First-principles data

Calculations on the (130) surface of Sc5Ir2Ga5 (Immm) with r2SCAN (remark: on (130), with the saddle 0.11 eV below the gas) yield a r2SCAN activation energy for H<sub>2</sub> dissociation from the gas phase of 0 eV.

With r2SCAN+rVV10, we obtain for a neutral missing S atom in Sc<sub>2</sub>Zr<sub>3</sub>S<sub>9</sub> (R-3m) a vacancy-induced change in total magnetic moment of 0.00 μB.

Calculations on Rb<sub>2</sub>Zn<sub>3</sub>Se<sub>4</sub> (Ibam) with HSE06 yield a heat of formation of -1.05 eV/atom.

Calculations on a (001)-oriented surface of Co<sub>3</sub>PdTe<sub>4</sub> (P-42m) (slab: large) with RPBE yield a RPBE ΔE<sub>ads</sub>(*H) of 0.42 eV, an OOH adsorption energy using the revised PBE functional of Hammer, Hansen and Nørskov of 4.36 eV and a ΔE(*H) − ΔE(*OOH) (GGA-RPBE) of -3.94 eV.